Calculated properties

Within r²SCAN, Y2Ni3Rh [R-3m] (remark: metallic, and in good metals electrons carry most of the heat) is found to have a K/μ of 2.96, a compressional wave velocity of 4.98 km s⁻¹, a vt of 2.40 km s⁻¹, a Debye-averaged speed of sound of 2.70 km s⁻¹, a Debye characteristic temperature of 321 K and a minimum lattice thermal conductivity of 0.87 W m-1 K-1.

LaCuO2 [P63/mmc] was studied in r2SCAN shifted to the HSE06 gap, where its refractive index n (λ → ∞) equals 2.03, its ε∞ equals 4.14, its n(589 nm) equals 2.11, its zero-frequency electronic birefringence Δn(0) equals 0.118, its birefringence (λ = 589 nm) equals 0.150 and its Vd equals 17.

Within r²SCAN, NbNiRh₂ [P4/mmm] is found to have an imaginary dielectric function ε2 (interband only) at 3 eV of 36 and an imaginary dielectric function ε2 (interband only) at 5 eV of 7.8.

BaMgSb2 [I4/mmm] was studied in r2SCAN+rVV10, where its average QTAIM charge of Ba equals 1.30 e, its average QTAIM charge of Mg equals 1.54 e and its average QTAIM charge of Sb equals -1.42 e.

Within r2SCAN+SOC, BaCe₂ZnP₄ [Cmcm] is found to have a magnitude of the valence-band spin splitting of 0.00 meV, a VB spin-splitting coefficient α of 0.00 eV Å, a conduction-band spin splitting of 0.00 meV and a spin-splitting parameter α of the conduction band of 0.00 eV Å.

Within r²SCAN, BaSrPd₂In₄ [Amm2] is found to have a C_abs/V of a small sphere in water (400–700 nm) of 19 μm²/μm³ and a C_abs/V of a small sphere in water (700–1350 nm) of 6.6 μm²/μm³.

Ta6NbW [Cmmm] was studied in r²SCAN, where its calculated band gap in the presence of spin-orbit coupling equals 0.00 eV.

CaZnSi₂O₆ [C2/c] was studied in r²SCAN, where its shortest Si–O distance equals 1.61 angstrom, its shortest Zn–O distance equals 1.90 angstrom and its shortest Ca–O distance equals 2.28 angstrom.

BaMgIrO₆ [P312] was studied in r²SCAN, where its shear modulus μ equals 28.2 GPa, its elastic modulus equals 74.9 GPa, its Poisson ratio equals 0.33, its theoretical density equals 5.55 g/cm^3, its hydrostatic bulk modulus equals 68.1 GPa and its universal elastic anisotropy index equals 1.5.

Within r²SCAN, La₃Cu₂Ge₃ [Cmcm] is found to have a n(Ge 4s) per atom summed over filled states of 1.4, a Ge 4s-band center vs. EF (occupied states) of -8.57 eV, a n(Ge 4p) per atom summed over filled states of 3.1 and a Ge 4p-band center vs. EF (occupied states) of -2.38 eV.

Within r²SCAN, SrCa₂Sc₆O₁₂ [P3̄] is found to have a n(Sc 3d) per atom summed over filled states of 1.2, an occupied Sc 3d band center relative to the valence band maximum of -2.25 eV, a n(O 2p) per atom summed over filled states of 5.1 and an occupied O 2p band center relative to the valence band maximum of -1.71 eV.

CsNaPuF₆ [P3̄1c] was studied in HSE06, where its calculated band-gap energy equals 3.99 eV.

Within r²SCAN, omeiite (OsAs2) [Pnnm] is found to have a K/μ of 1.35, a compressional wave velocity of 5.71 km s⁻¹, a vt of 3.48 km s⁻¹, a Debye-averaged speed of sound of 3.85 km s⁻¹, a Debye characteristic temperature of 445 K and a minimum lattice thermal conductivity of 1.1 W m-1 K-1.

Zr (zirconium) [Ibam] was studied in r²SCAN, where its ΔHf equals 0.02 eV/atom.

Within r²SCAN, Ba₂GaGe [P2₁/m] is found to have an average QTAIM charge of Ba of 1.14 e, an average QTAIM charge of Ga of -0.85 e and an average QTAIM charge of Ge of -1.43 e.

Within r²SCAN, Ti6Sn2P [P-62m] is found to have an unscreened Drude ħω_p of 2.38 eV, a lowest of the three principal unscreened plasma energies of 1.60 eV, a lowest volume plasmon energy Ep of 17.42 eV, a plasmonic quality factor −ε1/ε2 at 633 nm of 0.23, a solar absorptance at zero transmittance of 44 % and a daylight transmittance of a 10 nm film of 30 %.